When YNiC2 in Amm2, #38 (-1% biaxial strain parallel to (001)) is calculated with DFT (PBEsol), the theoretical band gap E_g is 0.00 eV. When a two-dimensional (2D) nanosheet of ordered W0.5Mo0.5Se2 is calculated with HSE06@PBE, the theoretical band gap E_g is 2.11 eV.